Calculated properties

Within DFT (r2SCAN), Si segregated at the Σ5 (310)[001] symmetric tilt grain boundary in bcc Mo (solute coverage of one atom per 0.78 nm²) (remark: only its sign was checked against measurements) is found to have a Rice-Wang change in the work of separation per solute atom (negative if embrittling) (solute at its most stable site on either fracture surface) of -1.02 eV and a change in the work of separation per area (solute at its most stable site on either fracture surface) of -0.21 J/m².
In at the (10-11)[1-210] symmetric tilt grain boundary of hcp Ru (solute coverage of one atom per 0.66 nm²) was studied in RPBE (remark: only its sign in r2SCAN was checked against measurements), where its Rice-Wang change in the work of separation per solute atom (negative if embrittling) (solute at its most stable site on either fracture surface) equals -2.18 eV.
Co at the Σ7 (321)[-111] symmetric tilt grain boundary in bcc W (one solute atom per 0.94 nm²) was studied in RPBE (remark: only its sign in r2SCAN was checked against measurements), where its Rice-Wang change in the work of separation per solute atom (negative if embrittling) (solute at its most stable site on either fracture surface) equals -0.14 eV.
Al-site Si at the [001] symmetric tilt Σ5 (210) boundary in the L1₂ intermetallic Al3Sc (solute coverage of one atom per 1.12 nm²) was studied in RPBE (remark: not checked against measurements), where its Rice-Wang change in the work of separation per solute atom (negative if embrittling) (solute left where the cleavage finds it) equals -0.02 eV.
Cl at the Σ5 (001) twist grain boundary in fcc Cu (one solute atom per 0.64 nm²) was studied in DFT (r2SCAN) (remark: only its sign was checked against measurements), where its Rice-Wang change in the work of separation per solute atom (negative if embrittling) (solute at its most stable site on either fracture surface) equals -3.09 eV and its change in the work of separation per area (solute at its most stable site on either fracture surface) equals -0.77 J/m².
titanium impurity at the CSL Σ5 (310)[001] symmetric tilt boundary in fcc iridium (solute coverage of one atom per 0.94 nm²) was studied in RPBE (remark: only its sign in r2SCAN was checked against measurements), where its Rice-Wang change in the work of separation per solute atom (negative if embrittling) (solute at its most stable site on either fracture surface) equals -0.07 eV.
Within DFT (r2SCAN), RhAl (CsCl prototype), Σ3 (111)[1-10] symmetric tilt GB, N interstitial (solute coverage of one atom per 0.61 nm²) (remark: not checked against measurements; the fracture surfaces are metastable) is found to have a Rice-Wang change in the work of separation per solute atom (negative if embrittling) (solute at its most stable site on either fracture surface) of -1.55 eV, a change in the work of separation per area (solute at its most stable site on either fracture surface) of -0.40 J/m² and a free-surface segregation energy from an interstitial site in bulk RhAl (negative if bound) (solute at its most stable site on either fracture surface) of -2.83 eV.